When orthorhombic ordered W0.5Mo0.5AsSe in Amm2, no. 38 is calculated with DFT-r2SCAN, the static permittivity is 20.7.
We ran DFT-r2SCAN on Cs2NaAuS2 in C2/m and found that its calculated band gap is 2.33 eV.
We ran DFT-r2SCAN on brannerite-type V2MgO6 and found that its density is 3.65 g/cm³, its energy above competing phases is 13 meV/atom and its cohesive energy is 5.78 eV/atom.
We ran DFT-r2SCAN on tetragonal ZrGeO4 in I4_1/amd, no. 141 and found that its density is 5.35 g/cm³, its energy above competing phases is 20 meV/atom and its cohesive energy is 6.27 eV/atom.
When monoclinic ScCuPbS3 in C2/m, no. 12 is calculated with DFT-r2SCAN, the density is 5.31 g/cm³, the energy above competing phases is 43 meV/atom and the cohesive energy is 4.44 eV/atom.
We ran the Bethe-Salpeter equation (on r²SCAN's bands) on tetragonal Zn3SCl4 in I-4m2, no. 119 and found that its binding energy of the lowest singlet exciton by the Bethe-Salpeter equation is 0.462 eV, its height of the first bright exciton above the lowest singlet is 0.000 meV, its total oscillator strength of the first bright exciton is 1.70 per nm³ and its best-polarised oscillator strength of the first bright exciton is 2.5 per nm³.
When triclinic In4As2Se3 in P1, no. 1 is calculated with DFT-r2SCAN, the net moment is 0.00 μB per atom.
When trigonal TaHg6Te4F9 in P3m1, no. 156 is calculated with DFT-r2SCAN, the density is 6.55 g/cm³, the energy above competing phases is 37 meV/atom and the cohesive energy is 3.04 eV/atom.
We ran DFT-r2SCAN on trigonal HgNa2Cs2Se2 in P3m1, no. 156 and found that its net moment is 0.00 μB per atom.
We ran DFT (LDA) on orthorhombic IrVSi in Pnma, no. 62 and found that its reflectance at 58.4 nm by TDDFT is 23.4 %, its reflectance at 30.4 nm by TDDFT is 0.77 %, its depth of absorption at 58.4 nm by TDDFT is 8.3 nm and its depth of absorption at 30.4 nm by TDDFT is 15.2 nm.
We ran r²SCAN+rVV10 on ScI3Cl2 in C2/c and found that its lowest optical vibration is 25 cm⁻¹ and its highest vibration at Γ, with the longitudinal shift is 356 cm⁻¹.
When tetragonal Ag2Cs2Cl in P4/mmm, no. 123 is calculated with r²SCAN+rVV10, the net moment is 0.00 μB per atom.